Simulation summary

Calculations on three-coordinated Si defect (2 × N, 1 × O neighbors) near the interface of Si(001) with Si$_{2}$N$_{2}$O (3.5 Å into the amorphous Si2N2O from interface 1, total charge +1, reaction: among the atoms of Si-H + H on an anion, a step that breaks O-H and forms H-H) with HISS (remark: one path at one site in one model; the H2 is bound to the site; not checked against measurements) yield an E$_{rel}$ of the initial state (ref. neutral DB alone, H$_{2}$(g) and one hole at the Si VB edge) of -0.88 eV. Calculations on a Si3≡Si• dangling bond near the SiO$_{2}$/Si(001) interface, model 3 (0.8 Å into the Si from interface 2, total charge +1, reaction: Si-H + H on an anion → bare Si + H2) with r2SCAN (remark: one path at one site in one model; the H2 is bound to the site; the reactants have a lower arrangement; the same calculation in HSE06 missed its lab check) yield an E$_{rel}$ of the initial state (ref. neutral DB alone, H$_{2}$(g) and one hole at the Si VB edge) of 0.44 eV. Calculations on a Si dangling bond (backed by three Si) near the interface of HfO2/SiO2 on Si(001) (0.4 Å into the Si from interface 1, the upper (001) face of Si against SiO2, total charge +1, reaction: Si-H + H on an anion → bare Si + H2) with r2SCAN (remark: one path at one site in one model; the reactants have a lower arrangement; the same calculation in HSE06 missed its lab check) yield an E$_{rel}$ of the initial state (ref. neutral DB alone, H$_{2}$(g) and one hole at the Si VB edge) of -0.03 eV. Calculations on a Si dangling bond (backed by three Si) near the interface of Al2O3 on Si(001) (0.9 Å into the Si from interface 1, the upper (001) face of Si against Al2O3, total charge +1, reaction: Si-H + H in a bond of the channel → bare Si + H2) with HISS (remark: one path at one site in one model; an end point may not be fully relaxed; the path dips below its start; the same calculation in HSE06 missed its lab check) yield an E$_{rel}$ of the initial state (ref. neutral DB alone, H$_{2}$(g) and one hole at the Si VB edge) of -0.31 eV. With r2SCAN, we obtain for the •Si≡Si3 defect near the HfO$_{2}$/Si(001) interface (0.7 Å into the Si from interface 2, the lower (001) face of Si against HfO2, total charge +1, reaction: Si-H + H on an anion → bare Si + H2) (remark: one path at one site in one model; may include a change elsewhere in the stack; the same calculation in HSE06 missed its lab check) an E$_{rel}$ of the initial state (ref. neutral DB alone, H$_{2}$(g) and one hole at the Si VB edge) of -1.38 eV, a transition-state energy relative to the isolated neutral dangling bond, gas-phase H$_{2}$ and a hole at the Si valence-band maximum of 0.40 eV and a final-state energy relative to the isolated neutral dangling bond, gas-phase H$_{2}$ and a hole at the Si VBM of 0.34 eV. Calculations on a Si dangling bond (backed by two N and one O) near the interface of Si4O5N2 on Si(001) (1.9 Å into the amorphous Si4O5N2 from interface 1, total charge +1, reaction: Si-H + H on an anion → bare Si + H2) with HSE06 (remark: one path at one site in one model; the bonds that change differ from those named; the reactants have a lower arrangement; not checked against measurements) yield an E$_{rel}$ of the initial state (ref. neutral DB alone, H$_{2}$(g) and one hole at the Si VB edge) of -1.06 eV.